{"compound": "UAuBa₂O₆", "space_group": "I4/m, no. 87", "method": "r2SCAN", "ΔEf [eV atom⁻¹]": -2.6}
{"compound": "Ru₂YO₆", "space_group": "P-31m, no. 162", "method": "r2SCAN", "ΔEf [eV atom⁻¹]": -1.9}
{"compound": "PtZrGe", "space_group": "F-43m, no. 216", "method": "r2SCAN", "ΔEf [eV atom⁻¹]": -1.1}
{"compound": "PdOs₇ReW", "space_group": "Amm2, no. 38", "method": "PBE", "ΔEf [eV atom⁻¹]": 0.0}
{"compound": "MgCl₂O₈", "space_group": "P2₁/c, no. 14", "method": "r2SCAN+rVV10", "ΔEf [eV atom⁻¹]": -0.6, "measured": "formation enthalpy -588.5 kJ/mol (298 K)"}
{"compound": "In₄Li₅K₃", "space_group": "I222, no. 23", "method": "r2SCAN", "ΔEf [eV atom⁻¹]": -0.2}
{"compound": "BiVO4", "space_group": "P3221", "method": "PBE", "ΔEf [eV atom⁻¹]": -2.0}
{"compound": "SnInTlTe₄", "space_group": "I-4, no. 82", "method": "r2SCAN+rVV10", "ΔEf [eV atom⁻¹]": -0.3}
{"compound": "MnTlAs", "space_group": "P4/nmm", "method": "r2SCAN", "ΔEf [eV atom⁻¹]": -0.3}
{"compound": "CrCdAgF₅", "space_group": "Pmmm, no. 47", "method": "r2SCAN+U", "ΔEf [eV atom⁻¹]": -2.1}
{"compound": "HfCs₂Se₃", "space_group": "C2/m, no. 12", "method": "PBE", "ΔEf [eV atom⁻¹]": -1.3}
{"compound": "FeTeI", "space_group": "Pmmn, no. 59", "method": "r2SCAN+rVV10", "ΔEf [eV atom⁻¹]": -0.1}
{"compound": "Pt₃La₇", "space_group": "P6₃mc, no. 186", "method": "PBE", "ΔEf [eV atom⁻¹]": -0.8}
{"compound": "CrMg₆LiO₈", "space_group": "P4/mmm, no. 123", "method": "r2SCAN+U", "ΔEf [eV atom⁻¹]": -2.9}
{"compound": "Ca₃SrB₁₆O₂₈", "space_group": "Pm, no. 6", "method": "r2SCAN", "ΔEf [eV atom⁻¹]": -2.8}
{"compound": "SnInTi₄N₂", "space_group": "P-6m2, no. 187", "method": "r2SCAN", "ΔEf [eV atom⁻¹]": -1.2}